Computed values

Task: estimate the HSE06 result for the Al-Mg pair (Al(Zr)–Mg(Hf)) in HfZrO₄ (Pc, no. 7) (ordered alloy phase) (remark: the host may rearrange around Al_Zr–Mg_Hf(0); the host may rearrange around Al_Zr–Mg_Hf(-1); Al_Zr–Mg_Hf can rearrange into a lower defect).
Answer: (0/-) CTL above the VBM 1.45 eV and (0/-) CTL below the CBM 4.13 eV

Q: What does HSE06 give for a native In interstitial in orthorhombic perovskite BiInO₃ (Pna2₁, no. 33)?
A: The (3+/+) CTL above the VBM is 2.62 eV and the (3+/+) CTL below the CBM is 1.56 eV.